DFT results

We ran scalar-relativistic Hartree-Fock on a free pair of neutral argon and cobalt atoms (collision: head-on, energy: CM frame, electronic state: lowest found) (remark: not checked against measurements) and found that its closest-approach distance at 1 eV is 2.477 Å, its closest-approach distance at 3 eV is 1.985 Å, its closest-approach distance at 10 eV is 1.567 Å, its closest-approach distance at 30 eV is 1.242 Å, its closest-approach distance at 100 eV is 0.916 Å and its closest-approach distance at 300 eV is 0.695 Å.
We ran r2SCAN+rVV10 on GaN (wurtzite), Yb content 16.7% of cation sites (zero stress, single Ga40Yb8N48 SQS, homogeneous polarization switching via the nonpolar h-BN-like phase) (remark: not checked against measurements) and found that its polarization switching barrier is 353.0 meV per formula unit, its E_reversed − E_initial (dopants fixed in place) is 1.9 meV per formula unit and its ½ΔP on switching, c-axis component is 122.3 μC cm⁻².
When an N atom (in N2; bonded to N) of reacted N2O (split into N2 (on Cu) and O (on Cu)) on clean Cu(111) (adsorbed at a surface density of 1.14 × 10¹⁴ per cm²) is calculated with PBEsol ΔSCF on r2SCAN+rVV10 geometries (remark: not checked against measurements; other products may be lower), the ΔEB(N 1s) vs. N bonded to N in N2O(g), Φ of the adsorbate-free surface added is -3.83 eV.
When O on N's site in wurtzite AlN [P63mc] (in its lowest form at each charge) is calculated with DD-r2SCAN (remark: not checked against measurements), the relaxation volume ΔV_rel of the -1 charge state, Fermi energy at the valence band edge is 5.1 Å3, the relaxation volume at charge -1, Fermi level at the bottom of the conduction band is -2.0 Å3, the change in formation energy per unit tensile biaxial strain in the (001) plane for charge state -1 with the Fermi level at the valence band maximum is -162 meV/%, the rate of change of the formation energy with uniaxial-stress tensile strain along [100], q = -1, Fermi energy at the valence band edge, lowest value over orientations is -74 meV/% and the formation energy change per unit tensile strain under [100] uniaxial stress, highest value over orientations, q = -1, EF at the valence band maximum is -26 meV/%.
When gas-phase OH⁺ formation via e⁻ + GeF(OH) → GeF + OH⁺ + 2e⁻ is calculated with ωB97M-V//ωB97X-D3(BJ) (remark: not checked against measurements), the 0 K thermochemical limit for the reaction is 17.58 eV.
We ran HSE06 on r2SCAN geometries on an In atom (bonded to 6 O; 3.29 Å from the defect) at an O vacancy (charge 0; the missing O was bonded to 2 In and 1 Ga; nearest metals In at 1.7 Å, In at 1.9 Å, Ga at 2.3 Å, In at 3.3 Å and In at 3.7 Å) in amorphous In-Ga-Zn-O (In:Ga:Zn = 3:1:2) (remark: such values missed their lab check, which had only other elements; a learned potential made the glass; it may ionize in a larger cell) and found that its indium-115 quadrupolar coupling C_Q is -125 MHz.
When a Si atom (bonded to 1 O at 1.61 Å, 1 N at 2.02 Å and 2 Si at 2.39 to 2.54 Å; 3.9 Å from the defect's centre; 0.5 Å into the amorphous Si4O5N2 from the interface) at a Si vacancy (charge 0; 1.8 Å into the Si from the interface) in a stack of Si4O5N2 on (001) silicon is calculated with HSE06 ΔSCF (remark: atoms' shifts narrowly missed their lab check; one small model of the interface; atoms move off their sites; the frozen core made Si's shifts 12% too large in test molecules), the XPS binding-energy shift of Si 2p from the same atom's defect-free value is 0.63 eV.
When wurtzite-structure GaN containing 25 at.% beryllium and 25 at.% tin relative to total cations (no applied stress, one SQS realization with cell contents Ga24Be12Sn12N48, uniformly poled (one domain)) is calculated with HSE (remark: the same calculation in r2SCAN+rVV10 missed its lab check), the d33 is 4.3 pm/V, the d31 is -2.0 pm/V, the d15 is -2.3 pm/V and the d33,f piezo coefficient of a clamped thin film (c-axis direction) is 3.19 pm/V.
We ran r2SCAN+rVV10 on polar orthorhombic HfO2 (space group 29) with a cation-site Zr fraction of 50% (cell and ions relaxed to zero stress, single Hf16Zr16O64 SQS cell, single-domain state, 1 along the long axis, 3 along P measured from the fluorite phase) (remark: not checked against measurements) and found that its stiffness tensor element c11 is 397 GPa, its stiffness tensor element c22 is 404 GPa, its stiffness tensor element c33 is 391 GPa, its stiffness tensor element c23 is 131 GPa, its stiffness tensor element c13 is 116 GPa and its stiffness tensor element c12 is 154 GPa.
We ran transition-state theory on optB88-vdW//r2SCAN+rVV10 on the reaction Si-H* + BuSH → Si-SBu* + H2 (BuSH = butanethiol) on α-cristobalite SiO2(101) with 4.9 Si-H per nm² (1.63 nm² cell, gas at 10 Pa) (remark: r2SCAN+rVV10 missed its lab check on sticking probabilities) and found that its Arrhenius Ea of the reaction from the adsorbed state at 250 °C is 1.93 eV, its log10 of the forward rate constant from the adsorbed state (s⁻¹) at 250 °C is -6.9, its log10 of the rate constant of the reverse reaction in s⁻¹ at 250 °C is -14.4 and its decadic logarithm of the reaction probability per incident molecule at 250 °C is -19.3.
We ran r²SCAN on the complex formed by a Ga self-interstitial and substitutional C on the O site (Ga_{i}–C_{O}) in monoclinic gallium sesquioxide (charge +1, on the Ga site with 4 O at 1.84 to 1.87 Å and the O site with 3 Ga at 1.84 to 1.94 Å, atom: O with 4 Ga at 1.90 to 2.05 Å, 2.0 Å from the defect) and found that its ground-state q_Bader(O) is -1.31 e and its Δq_Bader(O) relative to the pristine bulk is -0.01 e.
We ran ωB97X-D3(BJ) on gaseous TiFCl3⁻ (doublet, anion of: trichlorofluorotitanium) and found that its ZPE is 0.141 eV and its maximum harmonic wavenumber ν̃_max is 661 cm⁻¹.
We ran HSE06 on r2SCAN+rVV10 geometries on a free-standing (110) film of 8 cation layers cut from monoclinic (P21/c) Hf0.5Zr0.5O2 (Hf and Zr in alternate planes, at +1.5% biaxial strain, bare) (remark: not checked against measurements) and found that its surface energy γ (mean of both faces, relative to the equally strained crystal) is 1.4 J/m2, its ΔE vs. unstrained bulk m-phase (P21/c) is 441.6 meV per cation, its energy of the corresponding bulk at the same strain with respect to unstrained monoclinic (P21/c) bulk is 12.6 meV per cation and its magnitude of the vacuum-level step across the film is 0.02 eV.
When the reaction [C2H3O2]* + Hf(NEtMe)4 → NEtMe* + [C2H3O2]Hf(NEtMe)3 (Hf(NEtMe)4 = tetrakis(ethylmethylamido)hafnium) at a full inhibitor layer of acetic acid (bound by AcOH + NH2* → C2H3O2* + NH3; 4.3 per nm²) on a-Si3N4 with 4.3 NH2/nm² and 4.3 NH/nm² (1.16 nm² periodic slab, gas held at 10 Pa) is calculated with transition-state theory on ωB97M-V//r2SCAN+rVV10 (remark: not checked against measurements; crowded by its periodic images; from a constrained structure, not a true saddle; its edge-sharing tetrahedra may be unusually reactive; one patch of a glass that a learned potential made; the slab has a lower form; with estimated vibrations), the log10 of the net rate per site in s⁻¹ at 150 °C, for this reaction in the absence of competing ones is -24.1, the log10 of the net rate per site in s⁻¹ at 250 °C, for this reaction in the absence of competing ones is -20.8 and the log10 of the net rate per site in s⁻¹ at 350 °C, for this reaction in the absence of competing ones is -18.5.
When Sn migration by the interstitial mechanism in zinc-blende SiGe [F-43m] (an ordered alloy, path: the lowest for long-range travel, charge 0) is calculated with HSE (remark: a rival form or path lies close; not checked against measurements), the lowest principal value of the elastic dipole difference, saddle point minus orientation-averaged ground state (positive = expansive) is -10.8 eV, the intermediate principal value of the saddle-point elastic dipole tensor relative to the orientation-averaged ground state (positive = expansive) is -1.8 eV and the maximum eigenvalue of the elastic dipole difference P_saddle − ⟨Pgs⟩, with ⟨ ⟩ the average over orientations (positive = expansive) is 11.6 eV.
We ran r²SCAN on P42/nmc-phase Hf0.5Zr0.5O2 whose cation sites are 6.25% Ca and whose O sites are 3.12% vacant, the vacancies compensating the dopant (stress-free, Hf15Zr15Ca2O62 SQS supercell, one configuration) (remark: not checked against measurements; the tetragonal cell is distorted, and is tetragonal only on average) and found that its shortest pseudocubic lattice parameter is 5.114 Å, its intermediate pseudocubic lattice constant is 5.117 Å and its longest pseudocubic lattice constant is 5.165 Å.